r2SCAN+rVV10//rev-vdW-DF2 run on elementary step SiH2N(C(CH3)(NCH(CH3)2))(CH(CH3)2)* → SiHN(C(CH3)(NCH(CH3)2))(CH(CH3)2)* + H* over CoSi2(111) with Si termination (remark: the same calculation in rev-vdW-DF2 missed its lab check) finished: activation energy from the adsorbed reactant = 0.46 eV
r2SCAN+rVV10//rev-vdW-DF2 run on CCHCHCO(a) → CHCHC(a) + CO(a) on the ruthenium (0001) surface (remark: the same calculation in rev-vdW-DF2 missed its lab check; the saddle is mainly another motion than the bond's breaking) finished: activation energy from the adsorbed reactant = 0.83 eV
rev-vdW-DF2 run on decomposition of surface-bound CH3C to surface-bound CH2C and hydrogen adatom on Mo(111) (remark: this method missed its lab check) finished: activation energy from the adsorbed reactant = 0.33 eV
optB88-vdW//rev-vdW-DF2 run on surface dissociation step AlClI3* + * → AlClI2* + I* on Al/Co-terminated CoAl(110) (remark: the same calculation in rev-vdW-DF2 missed its lab check; the saddle is mainly another motion than the bond's breaking) finished: activation energy from the adsorbed reactant = 0.10 eV
optB88-vdW//rev-vdW-DF2 run on reaction Ir(acac)(CO)2* → Ir(CH3C(O)CC(CH3)O)(CO)2* + H* on Ir(111), acac: acetylacetonate (remark: the same calculation in rev-vdW-DF2 missed its lab check) finished: activation energy from the adsorbed reactant = 1.22 eV, E_TS relative to the gas-phase reactant = -1.78 eV
rev-vdW-DF2 run on dissociation of adsorbed AlFI into AlF* and I* on Al-terminated Al3Ti(110) (remark: this method missed its lab check; the top lies below the separated reactants or products) finished: activation energy from the adsorbed reactant = 0.23 eV
optB88-vdW//rev-vdW-DF2 run on the reaction cyclo[CH(O)CH2CH2CHCHCH2CH2CH]* → cod* + O* on Cu(111), cod: 1,5-cyclooctadiene (remark: the same calculation in rev-vdW-DF2 missed its lab check) finished: activation energy from the adsorbed reactant = 0.70 eV
RPBE//rev-vdW-DF2 run on reaction Rh(acac)(CO)2* → Rh(CO)2* + acac* on Rh(111) precovered with 23.5 B per nm², 1.57 nm² cell, acac: acetylacetonate (remark: the surface itself rearranges; the layer has a lower arrangement that the search missed; the saddle has no imaginary mode on a rigid slab; the search may have missed a lower arrangement of the layer) finished: activation energy from the adsorbed reactant = 1.88 eV
r2SCAN+rVV10//rev-vdW-DF2 run on reaction Al(C2H5)3* → Al(C2H5)2* + C2H5* on Al/Ni-terminated NiAl(110) precovered with 2.1 CH2CHCH2 per nm², surface cell area 0.94 nm² (remark: the same calculation in rev-vdW-DF2 missed its lab check on clean surfaces' barriers; only an estimate, as no saddle converged) finished: activation energy from the adsorbed reactant = 0.21 eV, E_TS relative to the gas-phase reactant = -0.97 eV, change in apparent activation energy relative to the clean surface, both measured from the gas phase = 0.21 eV
optB88-vdW//rev-vdW-DF2 run on the reaction HI* → H* + I* on Ru/Si-terminated CsCl-type RuSi(110) (remark: the same calculation in rev-vdW-DF2 missed its lab check; the saddle is mainly another motion than the bond's breaking) finished: activation energy from the adsorbed reactant = 0.03 eV, E_TS relative to the gas-phase reactant = -0.52 eV
r2SCAN+rVV10//rev-vdW-DF2 run on SiHCH3(a) → CH3(a) + SiH(a) on the cobalt (0001) surface (remark: the same calculation in rev-vdW-DF2 missed its lab check) finished: activation energy from the adsorbed reactant = 1.13 eV
rev-vdW-DF2 run on decomposition of surface-bound SiHF2 to surface-bound SiHF and fluorine adatom on W(110) (remark: this method missed its lab check) finished: activation energy from the adsorbed reactant = 0.29 eV